## monoclinic hafnium oxide (#14), La-for-Hf substitution adjacent to a Lu-for-Hf substitution ($\mathrm{La_{Hf}}$–$\mathrm{Lu_{Hf}}$), charge -1, spin 1/2, about C1 symmetry, nucleus: Hf with 7 O at 2.04 to 2.22 Å, 3.03 Å from the atom with the most spin
PBEsol on HSE06 geometries results
remark: this charge is never the stable one; the isotropic part lacks core polarization
isotropic ¹⁷⁷Hf hyperfine coupling a: -6.21 MHz
axial ¹⁷⁷Hf hyperfine coupling b (A∥ = a + 2b): -0.28 MHz

## α-cristobalite SiO2(101) with 4.9 single silanols per nm², band of the Si-O stretch of OH bonded to Si (mixed with the bend of OH bonded to Si; motion of the slab's own bonds; the higher in wavenumber of 2 such; 2 modes per cell) at the reacting site after the step O-Ru(C5H5)* + H2O + H2O → O-Ru(OH)* + CpH + H2O (earlier: RuCp2 binds at O-H and loses Cp as CpH), 1.6 nm² cell
rev-vdW-DF2 results
remark: not checked against measurements; the product may have lower forms
infrared intensity (per cell, field normal to the surface): 74 km/mol